First-principles data

| Crystal | Functional | Remark | Result |
|---|---|---|---|
| Cr(110) on corundum-structured Ga2O3(0001) | r2SCAN+rVV10 | this method failed a lab check: a work of adhesion's change between two substrates | work of separation 1.84 J/m2; work of adhesion W_ad (at most 2γ_metal) 1.84 J/m2; θ_c 114 ° |
| ZrGa on AlGaAs2(001) | r2SCAN with HSE06 band edges | this method failed its lab check | n-SBH 0.48 eV; p-SBH 1.26 eV |
| β-In0.25Ga1.75O3/β-Al0.25In0.5Ga1.25O3 on β-Ga2O3(010) | a dielectric-dependent hybrid + SOC | this method failed a lab check: barrier for holes | hole barrier from the first layer into the second layer -0.170 eV |
| Al3Be/a-HfO2 | r2SCAN with HSE06 band edges | a learned potential made the glass; doubtful | p-SBH 4.477 eV |
| RuGa on 4H-SiC(0001) | r2SCAN | - | interface energy per unit area 1.51 J/m2 |
| crystalline Os/a-Al2O3 | r2SCAN | a learned potential made the glass | vacuum work function of the separated metal slab 5.287 eV; work of separation W_sep without relaxation 1.378 J/m2 |
| ZrSSe/HfSe2 heterobilayer | r2SCAN+rVV10 | - | interfacial binding energy (E_b) 13.82 meV Å⁻²; interlayer distance d 3.428 Å; interface dipole energy 0.031 eV |
| Zr3Mo/a-Al2O3 | r2SCAN with HSE06 band edges | a learned potential made the glass; doubtful | p-SBH 4.594 eV |